crystal; space group; case; theory; remark; result; measured
orthorhombic ordered Ge₀.₅Si₀.₅O₂; C222₁; under uniaxial strain of +2% in the [001] direction; PET-OMat-S (machine-learned potential); -; volume 16 Å³/atom; -
triclinic ordered Hf₀.₇₅Zr₀.₂₅O₂; P1; biaxially strained by +1.5% in the (001) plane; PBEsol; -; "lattice constant a 5.087 Å; lattice constant b 5.110 Å; lattice constant c 5.164 Å; density 9.336 g/cm³; mean distance to the nearest neighbour 2.072 Å; shortest distance from Hf to its first shell of neighbours 2.039 Å"; -
orthorhombic intermetallic CuAl₂; Cmmm; -; PBEsol; -; density of states within about 0.2 eV of the Fermi level 0.352 states/eV per atom; -
spinel Cr₂CuS₄; -; initially I41/amd; MS2; -; "density of states within about 0.4 eV of the Fermi level 0.368 states/eV per atom; spin polarisation near the Fermi level 62.45 %; largest spin moment on one atom 2.819 μB"; -
trigonal CuVS₂ (copper vanadium sulfide); P3̄m1; -; MACE-MPA-0 (machine-learned potential); not the ground state; formation energy -0.6 eV/atom; -
orthorhombic intermetallic Co₄Pd₃Ni; Amm2; -; PBEsol; -; volume 12 Å³/atom; -
cubic SrTiO3; Pm-3m; +3% uniaxial strain along [111]; WC; -; calculated smallest direct gap 1.982 eV; unstrained SrTiO3 (cubic perovskite, Pm-3m): smallest direct gap = 3.75 eV (Γ-Γ)
P-AuBr; -; biaxially strained by +0.8% in the (001) plane; PBE+D3(BJ); -; "lowest optical phonon at the zone centre (negative if imaginary) 21.74 cm⁻¹; mean electronic relative permittivity 6.195; long-wavelength refractive index (mean over directions) 2.489"; -
cubic CuInIr₄O₈ (copper indium iridium oxide); F4̄3m; under uniaxial strain of +2.4% in the [110] direction, other dimensions fixed; PBE; -; calculated band gap 0.0 eV; -
rhombohedral intermetallic CuZn; R3̄m; +2.25% biaxial strain parallel to (0001), zero out-of-plane strain; PW91; -; density of states within about 0.2 eV of the Fermi level 0.275 states/eV per atom; -
rock-salt AgF; Fm-3m; +2.4% uniaxial strain along [001], other dimensions held; LDA; -; lowest optical phonon at the zone centre (negative if imaginary) 175.8 cm⁻¹; -
orthorhombic LaAlO₃ (lanthanum aluminum oxide); Imma; biaxially strained by +3.6% in the (001) plane; PBE; -; "energy relative to the unstrained cell 31.75 meV/atom; mean in-plane stress, positive in tension 11.83 GPa"; -
trigonal PtSeTe; P3m1; -; rev-vdW-DF2; -; "density of states within about 0.2 eV of the Fermi level 0.347 states/eV per atom; mean Fermi velocity 5.062 10⁵ m/s"; -
tetragonal GeS₂; P4₂/nmc; -; PET-MAD-S 1.6 (machine-learned potential); doubtful: it includes the strain energy of another functional's geometry; energy relative to the I-42d structure 28.27 meV/atom; -
monoclinic ordered Sn₀.₂₅Ge₀.₁₂₅Si₀.₆₂₅; Cm; under uniaxial strain of +2.4% in the [001] direction; PBEsol; -; "energy relative to the unstrained cell 3.677 meV/atom; uniaxial stress, positive in tension 2.172 GPa"; -
tetragonal KYHf₂O₆ (potassium yttrium hafnium oxide); P4/mmm; -; r2SCAN; -; "lattice constant a 4.044 Å; lattice constant c 8.164 Å; density 7.227 g/cm³; mean distance to the nearest neighbour 2.184 Å"; -
rhombohedral C₃SiSn; R3m; at 12 GPa; LDA; -; "lattice constant a 3.123 Å; lattice constant c 38.60 Å; density 5.586 g/cm³; mean distance to the nearest neighbour 1.821 Å; shortest distance from Si to its first shell of neighbours 1.798 Å; longest distance from Si to its first shell of neighbours 1.910 Å"; -
ordered PtS₀.₅Se₁.₅; -; atomically thin sheet, -2% in-plane biaxial strain; PBEsol; doubtful; electron affinity 4.2 eV; -
1T-S₂V; P3̄m1; in the unit cell of CrS₂; r²SCAN+rVV10; doubtful; "density of states within about 0.2 eV of the Fermi level 0.397 states/eV per atom; spin polarisation near the Fermi level 88.51 %"; -
trigonal Gd₆MgS₁₄Si₂; P3; -; PBE+U; -; largest spin moment on one atom 6.860 μB; -
monoclinic GeIr₂Pt₂Si₃; Pm; under uniaxial strain of +1% in the [100] direction; r2SCAN; -; "lattice constant a 5.536 Å; lattice constant b 3.574 Å; lattice constant c 6.094 Å; density 12.83 g/cm³; mean distance to the nearest neighbour 2.415 Å; shortest distance from Ir to its first shell of neighbours 2.392 Å"; -
tetragonal TlAlH₄ (thallium aluminum hydride); I4/mcm; +4.5% biaxial strain parallel to (001), zero out-of-plane strain; HSE06; -; calculated band gap 1.0 eV; -
orthorhombic InNbS₄ (indium niobium sulfide); Cmmm; at 6 GPa; CHGNet 0.3.0 (machine-learned potential); -; volume 21 Å³/atom; -
hexagonal ZrCl₃ (zirconium chloride); P6₃/mcm; under uniaxial strain of +1.5% in the [11̄00] direction, other dimensions fixed; LDA; -; "energy relative to the unstrained cell 0.614 meV/atom; uniaxial stress, positive in tension 0.451 GPa"; -
rhombohedral AgLiCl₂ (silver lithium chloride); R3̄m; under uniaxial strain of -1% in the [0001] direction; PBE+D3; -; volume 19 Å³/atom; -
cubic Ba₂ZrTiO₆ (barium zirconium titanium oxide); Fm3̄m; -; SevenNet-0 (machine-learned potential); -; formation energy -3.2 eV/atom; -
cubic C₇Ge; P4̄3m; -; LAK; -; calculated smallest direct gap 3.076 eV; -
triclinic TaNbO₅ (tantalum niobium oxide); P1; P1-type order, 33% pairs of dissimilar atoms; r2SCAN; doubtful: it includes the strain energy of another functional's geometry; energy relative to the Pm order -2.950 meV/atom; -
SrCr2Al9; P6/mmm; -; PBE; -; net magnetic moment 0.0 μB/atom; -
orthorhombic AgFeO₂ (silver iron oxide); Cmcm; -; PBE+U; -; largest spin moment on one atom 4.237 μB; -
tetragonal intermetallic MoCo₄Ni₃; P4̄m2; -; SCAN; doubtful: it includes the strain energy of another functional's geometry; formation energy 0.0 eV/atom; -
cubic GeMg₂; -; -; r2SCAN; -; lowest optical phonon at the zone centre (negative if imaginary) 221.9 cm⁻¹; -